Computed values

[r2SCAN+rVV10] Rb2PoBr2Cl4 (I4/m, No. 87): splitting of the top two valence bands = 0.60 eV
[r²SCAN] MnCu4Ga (Cmmm, No. 65): Cu–Cu nearest-neighbor distance = 2.50 angstrom, nearest-neighbour Cu–Ga distance = 2.54 angstrom, nearest-neighbour Mn–Cu distance = 2.54 angstrom
[r²SCAN] Y6C2SeS3 (C2/m, No. 12): elastic constant C46 = -8.8 GPa
[r²SCAN] C14 Laves phase HoTc2: L* = 83, redness (a*) = 1, b* = 1, C* value in CIELAB color space = 2
[r2SCAN shifted to the HSE06 gap] MgHgS2 (R3m, No. 160): refractive index n (λ → ∞) = 2.36, high-frequency dielectric constant ε∞ = 5.56, optical constant n at 589 nm = 2.61, Δn(λ → ∞) = 0.028, refractive-index anisotropy at 589 nm = 0.016, lowest photon energy with direct absorption coefficient α_dir ≥ 1 μm⁻¹ = 1.72 eV
[r²SCAN] half-Heusler TiFeSb: average QTAIM charge of Ti = 1.26 e, average QTAIM charge of Fe = -0.57 e, average QTAIM charge of Sb = -0.69 e
[r2SCAN+rVV10] TlErP2Se6 (P21, No. 4): principal EFG component Vzz at the Tl site = 4.87 ×10²¹ V/m², EFG asymmetry (Tl) = 0.20
[r²SCAN] Rh14IrPt (Amm2): ρλ figure of merit along the worst transport axis = 5.45 ×10⁻¹⁶ Ω m²
[r2SCAN+rVV10] CsAcHgSe3 (Cmcm): band center ε_5f − E_VBM of occupied Ac states = -2.14 eV, Se 4p PDOS per atom integrated over occupied states = 4.8, band center ε_4p − E_VBM of occupied Se states = -1.21 eV
[r2SCAN shifted to the HSE06 gap] rubidium hexafluoroarsenate (R-3, No. 148): lowest photon energy with direct absorption coefficient α_dir ≥ 1 μm⁻¹ = 8.76 eV, theoretical absorption onset relative to the band gap = 0.51 eV, lowest photon energy with direct absorption coefficient α_dir ≥ 10 μm⁻¹ = 9.09 eV, direct optical absorption coefficient α at λ = 589 nm = 0.00 per μm, ideal solar cell efficiency for a 0.5 μm thick absorber with direct absorption only = 0.0 %
[r²SCAN] ZrPt2 (Pnma): real permittivity ε′ at 633 nm = 5.0, Im(ε) at 633 nm = 25
[r2SCAN+U] PbCuF6 (P-1, No. 2): max. atomic-sphere spin moment ms = 0.82 μB
[r2SCAN+U+rVV10] cesium hexachloromolybdate(IV) (Fm-3m, No. 225): density of states effective mass for electrons = 3.7 m_0, conduction-band effective DOS at 300 K = 1.8e+20 cm⁻³, energy distance to the next-lowest conduction band with the same spin orientation = 2.38 eV, separation between Ec↑ and Ec↓ = 1.17 eV, mh* = 3.4 m_0, mdh* = 3.9 m_0
[r2SCAN+rVV10] UCl2F2 (C2/m, No. 12): spontaneous magnetization = 0.21 T
[r²SCAN] HfNb3 (Cmcm, No. 63): wavelength of the dip in R(λ) = 460 nm, R at the reflectance dip = 49 %
[HSE06] Na4BaHg3F12 (Im-3, No. 204): theoretical minimum vertical gap between the valence and conduction bands = 4.07 eV, theoretical energy gap including spin-orbit interaction = 3.96 eV, theoretical minimum direct band gap with spin-orbit coupling = 3.98 eV